When a suspended (100)-oriented film, 1.68 nm in thickness, of orthorhombic PdSi in Pnma, #62 (24 atomic layers, both faces Si-terminated and cut 0.97 Å above the next Pd layer) is calculated with DFT (r2SCAN), the electronic density of states at the Fermi energy, N(E_F) is 0.371 states/(eV atom).